amorphous Ga-Zn oxide (Ga:Zn = 1:2), Ga atom (bonded to 4 O; 3.34 Å from the defect) at interstitial H (charge +1; as a hydroxyl; nearest metals Zn at 2.4 Å, Zn at 2.5 Å, Zn at 2.6 Å, Zn at 3.2 Å and Zn at 3.2 Å) / LAK on r2SCAN geometries (remark: such values missed their lab check; a learned potential made the glass) / C_Q(⁷¹Ga) 19.4 MHz
amorphous In-Ga-Zn-O (In:Ga:Zn = 3:1:1), O atom (bonded to 2 In and 1 Zn; 2.97 Å from the defect) at an O vacancy (charge 0; the missing O was bonded to 3 In and 1 Zn; nearest metals In at 2.0 Å, In at 2.1 Å, Zn at 2.5 Å, In at 2.7 Å and Zn at 2.9 Å) / LAK on r2SCAN geometries (remark: such values missed their lab check; a learned potential made the glass; it may ionize in a larger cell) / ¹⁷O quadrupolar coupling constant C_Q 4.20 MHz
H impurity at the Σ5 (210)[001] symmetric tilt grain boundary in face-centered cubic Au, one solute atom per 0.76 nm² / RPBE (remark: the same calculation in r2SCAN missed its lab check) / E_seg,min (from a bulk Au interstitial site, negative if bound) -0.35 eV
H_i near the a-La2O3/a-SiO2 interface, 1.8 Å into the amorphous La2O3 from interface 2, bonded to 1 O at charge +1, bonded to 3 La at charge -1 / HSE06 (remark: one site in one model; a metastable level; includes a wider rearrangement of the stack; the H stays a proton, with its electrons on the stack's own atoms; not converged with the cell's size; this method missed its lab check; includes rebonding) / vertical transition level relative to the a-La2O3 valence band maximum, q = 0 → +1 2.68 eV / E(q = +1, geometry of q = 0) − E(q = +1, relaxed geometry) 1.40 eV / mass-weighted displacement ΔQ between charge states +1 and 0 21.9 amu^½ Å
OH-covered a-InGaZnO4 with 6.9 OH sites per nm², reaction O-H* + InCp → O-In* + CpH (first ligand exchange), 1.16 nm² cell / transition-state theory on r2SCAN+rVV10 (remark: this method missed its lab check on barriers; a higher saddle may lie on the way; one patch of a glass that a learned potential made) / lg(r/s⁻¹) per vacant site for reaction from the gas phase at 300 °C and 1 Torr 4.3 / lg(r/s⁻¹) per vacant site for reaction from the gas phase at 400 °C and 1 Torr 3.9 / lg(k/s⁻¹) for passage over the barrier from the adsorbed state at 100 °C 4.2 / lg(k/s⁻¹) for passage over the barrier from the adsorbed state at 200 °C 6.1 / lg(k/s⁻¹) for passage over the barrier from the adsorbed state at 300 °C 7.4 / lg(k/s⁻¹) for passage over the barrier from the adsorbed state at 400 °C 8.2
the first transition state in the aqueous oxidation of the Ge-Si bond of Ge(SiH3)(OH)F-SiH3 (a cluster model of SiGe) by peracetic acid, 3 further explicit waters, etchant at 1 mol/L, multistep oxidation; at this point: Si-O forms and 3 H transfers / B3LYP-D4/C-PCM / r(Ge–Si_leaving) 2.445 Å / unsigned wavenumber of the imaginary mode 542 cm-1
TiN(111)/a-HfO2/TiN(111) (+5.2 O/nm²), O atom (bonded to 3 Hf at 2.03 to 2.11 Å; 3.6 Å into the amorphous HfO2 from the electrode's outer plane) in a stack / LAK ΔSCF on r2SCAN geometries (remark: atoms' shifts narrowly missed their lab check; one small model of the interface; the stack has a lower, rebuilt form; the shift's zero is unsure by a few tenths of an eV) / O 1s XPS chemical shift referenced to the average binding energy of amorphous HfO2 sites 3 to 5.5 Å from the metal -0.14 eV
amorphous SiO2 film surface carrying 4.1 fluorine atoms per nm², ligand transfer F* + SiHCl(CH3)2 → H* + SiFCl(CH3)2, which hands H to a top Si atom (originally bonded to 3 O and 1 F), 1.45 nm² cell / rev-vdW-DF2//r2SCAN+rVV10 (remark: not checked against measurements; one patch of a glass that a learned potential made; the surface is metastable, as it has a lower form) / energy of adsorption before the reaction step (negative if bound) -0.41 eV / reaction energy from the separated reactants to the separated products -0.06 eV / energy of reaction from the isolated reactants to the adsorbed products, without desorption -0.34 eV / desorption energy of the volatile product 0.28 eV
elementary step SiBr2CH3* → SiBrCH3* + Br* on Si-terminated MoSi2(10-11) (hexagonal phase) / optB88-vdW//rev-vdW-DF2 (remark: the same calculation in rev-vdW-DF2 missed its lab check; no saddle, as the path falls straight to the products) / top of the proposed energy profile, referenced to the adsorbed reactant 0.09 eV
bismuth interstitial in amorphous W39Si23N38, relaxed from the largest voids, mean over sites / PBEsol on r2SCAN geometries (remark: the same calculation in r2SCAN missed its lab check; a learned potential made the glass; an estimate, as the glass settled further at some sites; the glass settled further at some sites; single hops understate the barrier to diffusion) / E_sol(TS) of the lowest-barrier hop, ref. bulk Bi 3.46 eV
NH/TiN(111) (1 ML, bulk-continuation N sites), O atom (in C9H21O3Ti; bonded to C and Ti; accepting an H bond from N; one of 3 alike) of the adsorbed product of the step N-H* + Ti(OiPr)4 → N-Ti(OiPr)3* + iPrOH, coverage 1.08 per nm² / r2SCAN+rVV10 (remark: an idealized termination; the product may have lower forms) / r(O-C) 1.41 Å / r(O-Ti) 1.83 Å / length of the hydrogen bond accepted from nitrogen, measured between H and the acceptor 1.99 Å / vertical distance above the highest heavy atom of the adsorbate-free surface 2.6 Å
rhombohedral YOF [No. 166], Pd(Y) defect / r2SCAN with HSE06 band edges (remark: less sure for a partly filled d or f shell; a charge may not be stable; the host's gap may be too narrow) / (+/0) charge transition level above the VBM 1.66 eV / (+/0) charge transition level below the CBM 4.98 eV / (0/-) charge transition level above the VBM 1.78 eV / (0/-) charge transition level below the CBM 4.86 eV
reconstructed bare β-Si3N4(0001), one impact of a neutral 25 eV Ar atom, incident along the normal, aimed at a point 0.1 Å from the middle of the widest gap between the top atoms, on a line that passes 0.24 Å from N 1.7 Å below the top and 1.54 Å from Si 1.9 Å below the top, slab at 0 K, depths below the host's highest atom, negative above it / r2SCAN molecular dynamics (remark: one trajectory, not a mean) / projectile kinetic energy Ek at time 70.8 fs 0.80 eV / projectile kinetic energy Ek at time 98.5 fs 1.32 eV / projectile kinetic energy Ek at time 135 fs 3.22 eV / projectile kinetic energy Ek at time 151.8 fs 3.51 eV / projectile kinetic energy Ek at time 167.9 fs 3.61 eV / projectile kinetic energy Ek at time 201.4 fs 3.68 eV
amorphous gallium-zinc oxide (1:1 Ga:Zn), O atom (bonded to 1 Ga and 3 Zn at 1.88 to 2.11 Å) (the lower in coupling of 2 such), defect-free, quenched sample 4 / HSE06 on r2SCAN geometries (remark: such values missed their lab check; a learned potential made the glass) / ¹⁷O quadrupolar coupling constant C_Q -2.64 MHz
t-HfO2 (P42/nmc) doped with N and H at 1.56% and 1.56% of the anion positions, respectively, stress-free, Hf32O62NH cell / r2SCAN+rVV10 / volume per cation site 32.91 Å³
rutile MgF2, Pb(Mg) defect / HSE06 (remark: spin-orbit coupling matters here, and is left out; the host's gap may be too narrow) / (2+/+) charge transition level above the VBM 2.34 eV / (2+/+) charge transition level below the CBM 7.13 eV / (+/0) charge transition level above the VBM 2.90 eV / (+/0) charge transition level below the CBM 6.56 eV / (0/-) charge transition level above the VBM 9.18 eV / (0/-) charge transition level below the CBM 0.29 eV